Simulation summary

According to DFT-LDA, the point defect Zr_{Ta} in Al2Ru3Ta [P4/mmm] (1 in 4) has a N(E) within ~0.4 eV of E_F of 0.483 states/eV per atom.